diffusion of the Si self-interstitial along the coincidence interface of tetragonal WSi2(110) with Ti-terminated TiN(111), lattices matched 4:9 by surface cells, in-plane rotation 0.2°, TiN lattice strained to fit by 1.2% and 0.4% by PBEsol (remark: the same calculation in r2SCAN missed its lab check; an idealized interface) => migration barrier in the easiest direction minus the bulk's, plus the segregation energy -2.16 eV
diffusion of the Si vacancy along the coincidence interface of tetragonal MoSi2(110) with bcc Ta(110), 3:7 surface unit cells, twist angle 24.7°, in-plane strain in Ta of 1.4% and -3.1% by r²SCAN (remark: this method missed its lab check; an idealized interface) => migration barrier in the easiest direction minus the bulk's, plus the segregation energy -0.02 eV